First-principles data

Task: estimate the r²SCAN result for Ni2Pd (space group I4/mmm).
Answer: magnetic moment per atom 0.6 μB/atom

Task: estimate the r²SCAN result for Na₈Tl₇PbNi₈F₄₈ (space group P3) (remark: the magnetic order is undecided).
Answer: magnetic moment per atom 0.0 μB/atom

Task: estimate the r²SCAN result for Nb₂Co₁₂P₇ (space group P-6).
Answer: magnetic moment per atom 0.5 μB/atom

Task: estimate the r²SCAN result for Ti3Tc2Al (space group P-3m1).
Answer: magnetic moment per atom 0.0 μB/atom

Task: estimate the r2SCAN+rVV10 result for OsZn₁₆Sn₁₅Sb₁₆P₁₆ (space group P1).
Answer: magnetic moment per atom 0.0 μB/atom

Task: estimate the r²SCAN result for C₆H₅N₃ (space group Pna2₁).
Answer: magnetic moment per atom 0.0 μB/atom

Q: What does r²SCAN give for Ca₂BiGaO₆ (space group P2₁/c)?
A: The magnetic moment per atom is 0.0 μB/atom.

Q: What does r²SCAN give for Sc₄AsS₂ (space group Pnma)?
A: The magnetic moment per atom is 0.0 μB/atom.

Q: What does r2SCAN+rVV10 give for MgTa₂O₆ (magnesium tantalate) (space group P4₂/mnm)?
A: The magnetic moment per atom is 0.0 μB/atom.

Q: What does r²SCAN give for RbDyO₂ (space group R-3m) (remark: 4f moments left out)?
A: The magnetic moment per atom is 0.0 μB/atom.

Task: estimate the r²SCAN result for NaCaTiTaO6 (space group Pc).
Answer: magnetic moment per atom 0.0 μB/atom

Q: What does r²SCAN give for CsBiTe2 (space group R-3m)?
A: The magnetic moment per atom is 0.0 μB/atom.